compound, case, theory, remark, standard Gibbs free energy change at 25 °C [kJ/mol]
"aqueous conversion of [Co(C6H8N3O2)(H2O)3]⁺ (octahedral, quartet, ligand bound by 1 amine N, 1 carboxyl O and 1 ring N, protonated at ring N) to [Co(C6H8N3O2)(H2O)2]⁺ (square pyramidal, quartet, ligand bound by 1 amine N, 1 carboxyl O and 1 ring N, protonated at ring N)", "balanced by liquid water; ligand, in any protonation state: L-histidinate", ωB97M-V/SMD//B3LYP-D4 with no outer waters, not checked against measurements, 15.4
"aqueous conversion of [Cu(NH3)4(H2O)]³⁺ (square pyramidal, singlet) to [Cu(NH3)4(H2O)2]³⁺ (octahedral, singlet)", H₂O(l) used to balance the equation, ωB97M-V/SMD//B3LYP-D4 with 12 explicit outer waters and a learned potential's vibrations, not checked against measurements; unsure by about 10 kJ/mol, 4.0
"aqueous conversion of [Zr(C8H4O4)(OH)2(H2O)3] (capped octahedral, singlet, ligand bound by 2 carboxyl O) to [Zr(C8H4O4)(OH)2(H2O)2] (octahedral, singlet, ligand bound by 2 carboxyl O)", "balanced by liquid water; ligand, in any protonation state: phthalate", ωB97M-V/SMD//B3LYP-D4 with no outer waters, not checked against measurements, -5.0
"aqueous conversion of [Co(NO3)(OH)(H2O)4]⁺ (octahedral, singlet, ligand bound by 1 O) to [Co(NO3)(OH)(H2O)4]⁺ (octahedral, quintet, ligand bound by 1 O)", "ligand, in any protonation state: nitrate", r²SCAN-D4/SMD//B3LYP-D4 with no outer waters, "not checked against measurements; a closed shell was kept, though an open one is lower", 3.0
"aqueous conversion of [TiCl(OH)2(H2O)3] (octahedral, doublet) to [TiCl(OH)2(H2O)2] (trigonal bipyramidal, doublet)", H₂O(l) used to balance the equation, LC-ωPBE-D3(BJ)/SMD//B3LYP-D4 with no outer waters, not checked against measurements, -3.7
"aqueous conversion of [Bi(NO3)(OH)(H2O)5]⁺ (distorted pentagonal bipyramidal, singlet, ligand bound by 1 O) to [Bi(NO3)(OH)(H2O)3]⁺ (square pyramidal, singlet, ligand bound by 1 O)", "balanced by liquid water; ligand, in any protonation state: nitrate", r²SCAN-D4/SMD//B3LYP-D4 with no outer waters, not checked against measurements, -2.6
"aqueous conversion of [Al(C10H13N2O8)(H2O)] (octahedral, singlet, ligand bound by 2 amine N and 3 carboxyl O, protonated at carboxyl O) to [Al(C10H13N2O8)] (octahedral, singlet, ligand bound by 2 amine N and 4 carboxyl O, protonated at carboxyl O)", "balanced by liquid water; ligand, in any protonation state: ethylenediaminetetraacetate", ωB97M-V/SMD//B3LYP-D4 with no outer waters, not checked against measurements, 0.4
"aqueous conversion of [NbO(C10H13N2O8)(H2O)] (distorted pentagonal bipyramidal, singlet, ligand bound by 2 amine N and 3 carboxyl O, protonated at carboxyl O) to [Nb(C10H12N2O8)(OH)(H2O)] (square antiprismatic, singlet, ligand bound by 2 amine N and 4 carboxyl O)", "balanced by liquid water; ligand, in any protonation state: ethylenediaminetetraacetate", PBE0-D3(BJ)/SMD//B3LYP-D4 with no outer waters, not checked against measurements, 1.4
"aqueous conversion of [Ti(C3H5O3)(OH)(H2O)3]²⁺ (distorted octahedral, singlet, ligand bound by 1 alcohol O and 1 carboxyl O, protonated at carboxyl O) to [Ti(C3H5O3)(OH)(H2O)4]²⁺ (octahedral, singlet, ligand bound by 1 alcohol O, protonated at carboxyl O)", "balanced by liquid water; ligand, in any protonation state: L-lactate", PBE0-D3(BJ)/SMD//B3LYP-D4 with no outer waters, not checked against measurements, 5.7
"the aqueous conversion of [Sb(H3SiO4)(OH)2] (trigonal pyramidal, singlet, ligand bound by 1 O, protonated at O ×3) to [Sb(H3SiO4)(OH)2(H2O)] (seesaw, singlet, ligand bound by 1 O, protonated at O ×3)", "balanced by liquid water; ligand, in any protonation state: silicate", PBE0-D3(BJ)/SMD//B3LYP-D4 with no outer waters, not checked against measurements, 10.8
"the aqueous conversion of [Y(C4H5O6)(H2O)6]²⁺ (dodecahedral, singlet, ligand bound by 1 alcohol OH and 1 carboxyl O, protonated at alcohol O, carboxyl O and coordinated alcohol O) to [Y(C4H5O6)(H2O)5]²⁺ (dodecahedral, singlet, ligand bound by 2 alcohol OH and 1 carboxyl O, protonated at carboxyl O and coordinated alcohol O ×2)", "balanced by liquid water; ligand, in any protonation state: L-tartrate", ωB97M-V/SMD//B3LYP-D4 with no outer waters, not checked against measurements, 11.7
"the aqueous conversion of [Ba(H2PO4)(H2O)8]⁺ (capped square antiprismatic, singlet, ligand bound by 1 phosphoryl O, protonated at phosphoryl O ×2) to [Ba(H2PO4)(H2O)7]⁺ (dodecahedral, singlet, ligand bound by 1 phosphoryl OH, protonated at coordinated phosphoryl O and phosphoryl O)", "balanced by liquid water; ligand, in any protonation state: phosphate", LC-ωPBE-D3(BJ)/SMD//B3LYP-D4 with no outer waters, not checked against measurements, -14.2
"aqueous conversion of [Ca(SO4)(OH)(H2O)5]⁻ (distorted pentagonal bipyramidal, singlet, ligand bound by 1 sulfuryl O) to [Ca(SO4)(OH)(H2O)6]⁻ (dodecahedral, singlet, ligand bound by 1 sulfuryl O)", "balanced by liquid water; ligand, in any protonation state: sulfate", LC-ωPBE-D3(BJ)/SMD//B3LYP-D4 with no outer waters, not checked against measurements, 12.5
"aqueous conversion of [Y(C2H3O2)2(H2O)5]⁺ (tricapped trigonal prismatic, singlet, ligand bound by 4 carboxyl O) to [Y(C2H3O2)2(H2O)4]⁺ (dodecahedral, singlet, ligand bound by 4 carboxyl O)", "balanced by liquid water; ligand, in any protonation state: acetate", LC-ωPBE-D3(BJ)/SMD//B3LYP-D4 with no outer waters, not checked against measurements, -7.7
"aqueous conversion of [GeF(H2O)2]⁺ (trigonal pyramidal, singlet) to [GeF(H2O)3]⁺ (seesaw, singlet)", H₂O(l) used to balance the equation, LC-ωPBE-D3(BJ)/SMD//B3LYP-D4 with no outer waters, not checked against measurements, 8.6
"aqueous conversion of [MoOCl2(OH)3]²⁻ (distorted octahedral, doublet) to [MoO2Cl2(OH)]²⁻ (trigonal bipyramidal, doublet)", H₂O(l) used to balance the equation, ωB97M-V/SMD//B3LYP-D4 with no outer waters, not checked against measurements, -9.1
"the aqueous conversion of [Bi(CH3N5)2(OH)2(H2O)]⁺ (roughly square pyramidal, singlet, ligand bound by 2 ring N, protonated at ring N ×2) to [Bi(CH2N5)(CH3N5)(OH)(H2O)3]⁺ (octahedral, singlet, ligand bound by 2 ring N, protonated at ring N)", "balanced by liquid water; ligand, in any protonation state: 5-aminotetrazolate", LC-ωPBE-D3(BJ)/SMD//B3LYP-D4 with no outer waters, not checked against measurements, 17.1
"aqueous conversion of [Hf(C2H3O2)2(OH)3(H2O)]⁻ (pentagonal bipyramidal, singlet, ligand bound by 3 carboxyl O) to [Hf(C2H3O2)2(OH)3(H2O)]⁻ (octahedral, singlet, ligand bound by 2 carboxyl O)", "ligand, in any protonation state: acetate", PBE0-D3(BJ)/SMD//B3LYP-D4 with no outer waters, not checked against measurements, -12.8
"the aqueous conversion of [La(C5H7O2)(OH)(H2O)4]⁺ (distorted pentagonal bipyramidal, singlet, ligand bound by 2 carbonyl O) to [La(C5H7O2)(OH)(H2O)2]⁺ (trigonal bipyramidal, singlet, ligand bound by 2 carbonyl O)", "balanced by liquid water; ligand, in any protonation state: acetylacetonate", ωB97M-V/SMD//B3LYP-D4 with no outer waters, not checked against measurements, 3.0
"aqueous conversion of [Ti(H3SiO4)2(OH)3(H2O)]⁻ (octahedral, singlet, ligand bound by 2 O, protonated at O ×6) to [Ti(H3SiO4)2(OH)3]⁻ (trigonal bipyramidal, singlet, ligand bound by 2 O, protonated at O ×6)", "balanced by liquid water; ligand, in any protonation state: silicate", PBE0-D3(BJ)/SMD//B3LYP-D4 with no outer waters, not checked against measurements, -12.1
"aqueous conversion of [Ru(H2PO4)2(OH)(H2O)3] (octahedral, doublet, ligand bound by 2 phosphoryl O, protonated at phosphoryl O ×4) to [Ru(HPO4)(H2PO4)(H2O)4] (octahedral, doublet, ligand bound by 2 phosphoryl O, protonated at phosphoryl O ×3)", "balanced by liquid water; ligand, in any protonation state: phosphate", ωB97M-V/SMD//B3LYP-D4 with no outer waters, not checked against measurements, 8.6
"aqueous conversion of [Sn(C2HO4)(H2O)3]⁺ (roughly square pyramidal, singlet, ligand bound by 2 carboxyl O, protonated at carboxyl O) to [Sn(C2HO4)(H2O)4]⁺ (pentagonal pyramidal, singlet, ligand bound by 2 carboxyl O, protonated at carboxyl O)", "balanced by liquid water; ligand, in any protonation state: oxalate", r²SCAN-D4/SMD//B3LYP-D4 with no outer waters, not checked against measurements, 5.8
"aqueous conversion of [Ce(H3SiO4)2(H2O)6]⁺ (square antiprismatic, doublet, ligand bound by 2 O, protonated at O ×6) to [Ce(H3SiO4)2(H2O)5]⁺ (capped trigonal prismatic, doublet, ligand bound by 2 O, protonated at O ×6)", "balanced by liquid water; ligand, in any protonation state: silicate", ωB97M-V/SMD//B3LYP-D4 with 12 explicit outer waters and a learned potential's vibrations, not checked against measurements; unsure by about 10 kJ/mol, 8.0
"aqueous conversion of [MoO(C6H5O7)(H2O)2] (octahedral, doublet, ligand bound by 1 alcohol O and 2 carboxyl O, protonated at carboxyl O) to [MoO(C6H6O7)(OH)(H2O)] (octahedral, doublet, ligand bound by 1 alcohol OH and 2 carboxyl O, protonated at carboxyl O and coordinated alcohol O)", "balanced by liquid water; ligand, in any protonation state: citrate", ωB97M-V/SMD//B3LYP-D4 with 12 explicit outer waters and a learned potential's vibrations, not checked against measurements; unsure by about 10 kJ/mol, 16.0
"aqueous conversion of [Zr(C4H4O5)(H2O)5]²⁺ (distorted capped trigonal prismatic, singlet, ligand bound by 1 alcohol O and 1 carboxyl O, protonated at carboxyl O) to [Zr(C4H4O5)(H2O)6]²⁺ (dodecahedral, singlet, ligand bound by 1 alcohol O and 1 carboxyl O, protonated at carboxyl O)", "balanced by liquid water; ligand, in any protonation state: L-malate", r²SCAN-D4/SMD//B3LYP-D4 with no outer waters, not checked against measurements, 6.9
"aqueous conversion of [Ta(C5H9NO2)(OH)5] (octahedral, singlet, ligand bound by 1 carboxyl O, protonated at amine N) to [TaO(C5H9NO2)(OH)3(H2O)] (octahedral, singlet, ligand bound by 1 carboxyl O, protonated at amine N)", "balanced by liquid water; ligand, in any protonation state: L-prolinate", ωB97M-V/SMD//B3LYP-D4 with no outer waters, not checked against measurements, 0.6
"aqueous conversion of [Bi(C3H4N2)2(H2O)6]³⁺ (square antiprismatic, singlet, ligand bound by 2 ring N, protonated at ring N ×2) to [Bi(C3H4N2)2(H2O)5]³⁺ (capped trigonal prismatic, singlet, ligand bound by 2 ring N, protonated at ring N ×2)", "balanced by liquid water; ligand, in any protonation state: imidazole", ωB97M-V/SMD//B3LYP-D4 with 12 explicit outer waters and a learned potential's vibrations, not checked against measurements; unsure by about 10 kJ/mol, 18.0
"aqueous conversion of [Ru(C10H12N2O8)(H2O)]²⁻ (octahedral, singlet, ligand bound by 2 amine N and 3 carboxyl O) to [Ru(C10H12N2O8)]²⁻ (octahedral, singlet, ligand bound by 2 amine N and 4 carboxyl O)", "balanced by liquid water; ligand, in any protonation state: ethylenediaminetetraacetate", ωB97M-V/SMD//B3LYP-D4 with 12 explicit outer waters and a learned potential's vibrations, not checked against measurements; unsure by about 10 kJ/mol, 28.0
"aqueous conversion of [Ru(C2H6NO)(C2H7NO)(H2O)2]²⁺ (octahedral, doublet, ligand bound by 1 alcohol O, 1 alcohol OH and 2 amine N, protonated at coordinated alcohol O) to [Ru(C2H6NO)(C2H7NO)(H2O)3]²⁺ (octahedral, doublet, ligand bound by 1 alcohol O and 2 amine N, protonated at alcohol O)", "balanced by liquid water; ligand, in any protonation state: ethanolamine", ωB97M-V/SMD//B3LYP-D4 with no outer waters, not checked against measurements, 26.3
"the aqueous conversion of [Cd(C6H4O2)2(H2O)2]²⁻ (distorted trigonal bipyramidal, singlet, ligand bound by 3 phenolic O) to [Cd(C6H4O2)(C6H5O2)(OH)]²⁻ (tetrahedral, singlet, ligand bound by 3 phenolic O, protonated at phenolic O)", "balanced by liquid water; ligand, in any protonation state: catecholate", PBE0-D3(BJ)/SMD//B3LYP-D4 with no outer waters, not checked against measurements, -2.8
"the aqueous conversion of [ScCl(H2O)5]²⁺ (octahedral, singlet) to [ScCl(H2O)7]²⁺ (square antiprismatic, singlet)", balanced by liquid water, ωB97M-V/SMD//B3LYP-D4 with 12 explicit outer waters and a learned potential's vibrations, not checked against measurements; unsure by about 10 kJ/mol, 8.0
"the aqueous conversion of [Ce(C2H3O2)2(H2O)6]²⁺ (bicapped square antiprismatic, singlet, ligand bound by 4 carboxyl O) to [Ce(C2H3O2)2(H2O)5]²⁺ (capped square antiprismatic, singlet, ligand bound by 4 carboxyl O)", "balanced by liquid water; ligand, in any protonation state: acetate", LC-ωPBE-D3(BJ)/SMD//B3LYP-D4 with no outer waters, not checked against measurements, -13.9